{"formula": "saddle point for Cl migration into the Co/Si-terminated (110) surface of CoSi₂", "case": "between the most favorable site in the first 2.15 Å below the surface and the most favorable one 2.15–4.3 Å down, 1.2 Cl atoms/nm²", "xc": "rev-vdW-DF2", "remark": "the saddle leads to a state with a displaced host atom", "height of Cl relative to the top atomic plane of the clean surface [Å]": -2.29, "Cl–Co NN distance [Å]": 2.06, "Cl–Si NN distance [Å]": 2.15, "QTAIM charge of Cl [e]": -0.91}
{"formula": "ε-TaN(101̄1), N termination, with Cl in a subsurface interstitial site", "case": "energetically most favourable site 2.15–4.3 Å into the slab, at 1.2 Cl atoms per square nanometre", "xc": "rev-vdW-DF2", "remark": "metastable, as a structure with a displaced host atom lies lower", "height of Cl relative to the top atomic plane of the clean surface [Å]": -4.45, "Cl–Ta NN distance [Å]": 2.21, "Cl–N NN distance [Å]": 2.41, "QTAIM charge of Cl [e]": -0.61}